First-principles data

gaseous Ga(OSiH3) (name: (siloxo)gallium) was studied in ωB97X-D3(BJ), where its Ga–O distance equals 1.802 Å.
The reaction N-[C3H7Cl2Si]* + MoO2Cl2 → N-MoOCl2(O[C3H7Cl2Si])* at a full inhibitor layer of trichloro(propyl)silane (bound by Si(nPr)Cl3 + H* → SiC3H7Cl2* + HCl; 2.6 per nm²) on non-crystalline Si₃N₄ with 4.3 surface NH₂ and 4.3 surface NH per square nanometer (1.16 nm² supercell) was studied in r2SCAN+rVV10 (remark: not checked against measurements; its edge-sharing tetrahedra may be unusually reactive; one patch of a glass that a learned potential made; the slab has a lower form; the top may be a constrained point on the way into the layer), where its transition-state energy relative to the separated reactants equals 1.68 eV and its transition-state energy relative to the adsorbed state equals 2.23 eV.
AlEt3 adsorbed on hydroxylated monoclinic HfO2(-111), with 2.3 terminal OH, 2.3 bridging OH and 2.3 H2O per nm² (coverage 0.76 × 10¹⁴ cm⁻², molecular state) was studied in r2SCAN+rVV10 (remark: a bond of the surface opens), where its slab deformation energy equals 0.77 eV, its molecular deformation energy on adsorption equals 0.56 eV, its interaction energy between the deformed adsorbate and the deformed surface equals -3.24 eV and its adsorption energy contribution from nonlocal vdW correlation equals -0.56 eV.
Within r²SCAN, substitutional silicon on the arsenic site next to substitutional oxygen on the arsenic site (Si_As–O_As) in zinc-blende GaAs in F-43m, #216 (charge 0, atom: Ga with 1 Si at 2.34 Å and 2 As at 2.41 to 2.42 Å, 2.3 Å from the defect) is found to have a ground-state partial charge on gallium from Bader analysis of 0.41 e and a Bader charge difference Δq of Ga (defective minus pristine crystal) of -0.26 e.
Within LAK on r2SCAN geometries, SiGe (F-43m) with Ga on 0.926% of the Ge sites (2.2×10²⁰ cm⁻³) (ordered alloy, periodic array of neutral dopants, at the undoped r2SCAN lattice, no spin-orbit coupling) (remark: not checked against measurements) is found to have an εv − εF for the undoped host with a jellium background at matched hole concentration of 0.134 eV.
Within CCSD(T)//ωB97X-D3(BJ), the gas-phase dissociative ionization e⁻ + SH(OMe) → S(OMe)⁺ + H + 2 e⁻ (remark: not checked against measurements) is found to have a thermochemical threshold Eth(0 K) of 12.18 eV.
Within r2SCAN+rVV10, the reaction GeH3* → GeH2* + H* (decomposition of an adsorbed fragment; the group's H moves to a surface Si atom that is three or more bonds from its site, and its Ge atom bonds to a surface P atom that is two bonds from its site) at the two atoms of one dimer (Si-GeH3 and Si-H) on otherwise clean Si(001)-2×1 with one P atom in the nearest like top site not bonded to the site (2.36 nm² surface cell) (remark: not checked against measurements; a bare dimer is flat rather than buckled in some state) is found to have a ΔrE of -0.21 eV and a ΔE_rxn, product at the best site found of -1.04 eV.
Within rev-vdW-DF2, the dissociation step I2* → 2I* on the silicon-terminated (011) surface of IrSi (indexed with b < a < c) (remark: this method missed its lab check; the saddle is mainly another motion than the bond's breaking) is found to have an ETS − EIS, with the adsorbed reactant as initial state of 0.02 eV and a saddle-point energy with respect to the gaseous reactant of -1.11 eV.
The reaction HfCl4 → HfCl3* + Cl* on dried non-crystalline SiO₂ featuring exposed, strained Si sites and free OH groups at an areal density of 1.4 nm⁻² (1.45 nm² supercell) was studied in HSE06-D3(BJ)//r2SCAN+rVV10 (remark: not checked against measurements; one patch of a glass that a learned potential made; other bonds change too; the slab has a lower form), where its reaction energy before product desorption, relative to the separated reactants equals -2.50 eV.
the gas-phase reaction SiCl2(CH3)2 → SiCl(CH2)(CH3) + HCl was studied in transition-state theory on r2SCAN-D4//PBE0-D3(BJ) with Lindemann falloff (remark: the same calculation in ωB97M-V missed its lab check on main-group rates; the saddle lies below the separated products), where its log₁₀ of the unimolecular rate constant k_uni (s⁻¹) at 300 °C in 100 Pa of N₂ equals -14.1.
Within rev-vdW-DF2, NO adsorbed on Ni-terminated δ-Ni₂Si(100) (axes b < a < c) (surface cell area 1.05 nm²) is found to have a work function at a coverage of 1.0 per nm² of 4.87 eV, a mean Bader partial charge summed over each adsorbate, at 1.0 adsorbates per square nanometer of -0.23 e, a work function at a coverage of 3.8 per nm² of 4.82 eV, a mean Bader partial charge summed over each adsorbate, at 3.8 adsorbates per square nanometer of -0.25 e, a work function at a coverage of 4.8 per nm² of 4.82 eV and a mean Bader partial charge summed over each adsorbate, at 4.8 adsorbates per square nanometer of -0.25 e.
An Al atom (bonded to 5 O at 1.81 to 2.12 Å; 3.0 Å into the amorphous Al2O3 from the interface) in a stack of a-Al₂O₃/SnO(001) heterostructure was studied in HSE06 ΔSCF on HSE06+D3(BJ) geometries (remark: atoms' shifts narrowly missed their lab check; one small model of the interface; the frozen core made Al's shifts 12% off in test molecules), where its Al 2p core-level shift with respect to the mean binding energy in the a-Al₂O₃ interior equals -0.01 eV.
Sb on In's site in In3AlAs4 in P-43m (an ordered alloy) was studied in DD-RSH-CAM, where its maximum stable charge state, q_max equals 2 e and its lowest thermodynamically stable charge state equals 0.00 e.
Within ωB97M(2)//PBE0-D3(BJ), the gas-phase reaction CH3CHCCCH2 → CH2CCCH + CH3 (remark: not checked against measurements) is found to have a molar reaction enthalpy at 298 K of 354.5 kJ/mol.
one H₂O molecule interacting with a free-standing graphene sheet with a naphthalene-shaped ten-atom vacancy whose 8 edge atoms are each bonded to one H atom (at the saddle point for passage through the sheet) was studied in r2SCAN+rVV10, where its longest O-H bond length in the molecule equals 0.966 Å, its pore widening, taken as the average in-plane shift of the nearest atoms away from the guest equals 0.05 Å, its largest shift in position of a sheet atom equals 0.71 Å, its strain energy of the sheet equals 0.04 eV and its net spin moment equals 0.00 Bohr magnetons.
SiH(NMe2)3 adsorbed on Si(100)-(2×1), with one H on each dimer atom (coverage 0.85 × 10¹⁴ cm⁻², molecular state) was studied in r2SCAN+rVV10, where its shortest nonbonded H···H distance between adsorbate and surface equals 2.20 Å.
the aqueous conversion of [Hf(HPO4)(H2O)6]²⁺ (dodecahedral, singlet, ligand bound by 2 phosphoryl O, protonated at phosphoryl O) to [Hf(H2PO4)(OH)(H2O)4]²⁺ (pentagonal bipyramidal, singlet, ligand bound by 2 phosphoryl O, protonated at phosphoryl O ×2) (balanced by liquid water; ligand, in any protonation state: phosphate) was studied in r2SCAN-D4/SMD//B3LYP-D4 with no outer waters (remark: not checked against measurements), where its standard Gibbs free energy change at 25 °C equals 1.1 kJ/mol.
Within r2SCAN+rVV10, P21/c-phase Hf₀.₂₅Zr₀.₇₅O₂ with an uncompensated oxygen-vacancy concentration of 3.12% of oxygen sites (fully relaxed, single Zr₂₄Hf₈O₆₂ SQS) is found to have an average Z*_Born(Hf) of 5.36 e, an average Z*_Born(Zr) of 5.10 e and an average Z*_Born(O) of -2.67 e.
the MoSi₂(112) surface reaction CO₂* → CO* + O* (tetragonal structure, Si-terminated slab, 12.1 at./nm² of preadsorbed O) (surface cell area 1.24 nm²) was studied in harmonic transition-state theory on rev-vdW-DF2 (remark: this method missed its lab check on clean surfaces' barriers; the surface itself rearranges; the layer rearranges into a higher form than its reference, and a lower one may exist; the layer has a lower arrangement that the search missed; the barrier may be too high, as the path starts above the reactants' lowest state; may include a further rebuilding of the surface), where its log10(k_rev/s⁻¹) at 300 °C, per site at unit coverages equals 1.2.
a short-circuited TaN(001)/HfO₂(001)/TaN(001) heterostructure with HfO₂ in the polar orthorhombic phase (Pca2_1) (8 cation planes thick, rock-salt TaN strained to fit the film, abrupt single-domain model, polarization counted from cubic fluorite, at the interface that the polarization points toward) was studied in r2SCAN+rVV10 (remark: not checked against measurements; the electrode is strained by up to 6.4%; an electrode reconstructed; the film reconstructed here), where its areal density of Hf(film)–Ta(electrode) contacts equals 28.7 per nm², its shortest Hf(film)–Ta(electrode) distance equals 3.06 Å and its ⟨d⟩ of Hf(film)–Ta(electrode) contacts equals 3.46 Å.
Within HISS + transition-state theory with a kT/h prefactor, a trivalent germanium center back-bonded to three silicon atoms near the SiO₂/Si₀.₇₅Ge₀.₂₅(001) interface (relaxed Si₀.₇₅Ge₀.₂₅) (0.5 Å into the Si0.75Ge0.25 from interface 2, total charge 0, reaction: Ge• + H2 → Ge-H + H) (remark: one path at one site in one model; the released atom ends up bonded, not free; the reactants have a lower arrangement; the same calculation in HSE06 missed its lab check) is found to have a log10 of the zero-point-energy-corrected forward reaction frequency in Hz (s⁻¹) at 125 °C of 9.0 and a log10 of the zero-point-energy-corrected forward reaction frequency in Hz (s⁻¹) at 400 °C of 10.9.
Within transition-state theory on rev-vdW-DF2//r2SCAN+rVV10, the reaction SiH2Cl* → SiH2* + Cl* (decomposition of an adsorbed fragment; the group's Cl moves to a surface Ge atom that is three or more bonds from its site, and its Si atom bonds to a surface Ge atom that is two bonds from its site) at the two atoms of one dimer (Ge-SiH2Cl and Sn-Cl) on Ge(001)-(2×1) with no spectator adsorbates around the reaction site (2.56 nm² surface cell) (remark: r2SCAN+rVV10 missed its lab check on barriers; a higher saddle may lie on the way; a lower path may exist; a state with two lone dangling bonds may have a lower, spin-polarized form; other bonds change too) is found to have a decadic logarithm of the kinetic constant for passing over the barrier, k in s⁻¹, at 300 °C of 3.2, a decadic logarithm of the kinetic constant for passing over the barrier, k in s⁻¹, at 400 °C of 4.5 and a decadic logarithm of the kinetic constant for passing over the barrier, k in s⁻¹, at 500 °C of 5.5.
the reactant complex (RC) for the insertion reaction Al(CH₃)₂Cl + SiH₂ → Al(SiH₂Cl)(CH₃)₂ in the gas phase (2S+1 = 1) was studied in ωB97X-D3(BJ), where its scissile Al–Cl bond distance equals 2.11 Å, its Al-Cl Mayer bond order (bond broken by the reaction) equals 1.17, its Al-Si internuclear distance for the bond formed in going from reactants to products equals 2.51 Å, its Mayer bond order for the aluminum–silicon bond established in the course of the reaction equals 0.47, its Si-Cl internuclear distance for the bond formed in going from reactants to products equals 3.92 Å and its Mayer bond order for the silicon–chlorine bond established in the course of the reaction equals 0.00.
Within r2SCAN+rVV10, h-BN-like ZnO with 4.17% Ca substitution on the cation sublattice, layers constrained to be planar (fully relaxed, single Zn₄₆Ca₂O₄₈ SQS) (remark: not checked against measurements) is found to have an energy referenced to the wurtzite polymorph of 100.4 meV per formula unit.